Calculated properties

| formula | system | method | remark | formation energy per atom relative to the bulk metal [eV] | per-atom atomization energy of the supported cluster, to free atoms and the bare surface [eV] |
|---|---|---|---|---|---|
| a 3-atom Zn cluster on bare β-Si3N4(0001) | lowest form found, unreacted with the surface | r²SCAN+rVV10 | this method missed its lab check; the surface is metastable, as it has a lower form | -0.64 | 2.33 |